Simulation summary

1. bare Ge(100) slab with p(2×2) dimer buckling, C atom (bonded to 3 H and C) of intact adsorbed BuSH, coverage 0.78 per nm²: r²SCAN+rVV10 d(C–H) 1.09 Å, bond distance R(C–C) 1.52 Å, Δz above the uppermost heavy atom of the adsorbate-free surface 1.9 Å
2. OH-terminated m-HfO2(001) (7.6 bridging OH nm⁻²), C atom (in C3H8HfN; bonded to 3 H and N) of the adsorbed product of the step O-H* + (O)2Hf(NEtMe)2* → (O)3Hf(NEtMe)* + HNEtMe (earlier: Hf(NEtMe)4 binds at O-H and loses NEtMe as HNEtMe, then the grafted group loses NEtMe as HNEtMe to another O-H), coverage 0.95 per nm²: r²SCAN+rVV10 (remark: the product may have lower forms) d(C–H) 1.10 Å, d(C–N) 1.45 Å, Δz above the uppermost heavy atom of the adsorbate-free surface 3.6 Å